## FeCo2Si6 in P-3m1, (10-10) surface, 9.8 Å film
PBEsol results
remark: doubtful
γ_surf: 2.14 J/m²

## scheelite HfGeO4(001), 7.9 Å thick layer
SevenNet-l3i5+D3(BJ) (machine-learned potential) results
γ_surf: 1.25 J/m²

## wurtzite AlN(10-10), 8.1 Å thick layer
PBE results
γ_surf: 2.09 J/m²

## δ-Ni2Al3(0001), 9.8 Å thick layer
PW91 results
γ_surf: 1.76 J/m²

## Al2Ge2O7(001) in C2/c, No. 15, 13.7 Å thick layer
PBE results
remark: doubtful: it includes the strain energy of another functional's geometry
γ_surf: 1.19 J/m²

## ordered ZnS0.8Te0.2(100) in I-4m2, No. 119, 3.9 Å thick layer
LDA results
γ_surf: 0.47 J/m²

## rubidium cadmium arsenide (RbCd4As3) in R-3m, No. 166, (11-20) surface plane, 4.5 Å thick layer
r2SCAN results
remark: doubtful: it includes the strain energy of another functional's geometry
γ_surf: 0.41 J/m²

## delafossite CoPdO2(11-20) in R-3m, No. 166, 8.4 Å thick layer
PBE results
remark: doubtful: it includes the strain energy of another functional's geometry
γ_surf: 1.45 J/m²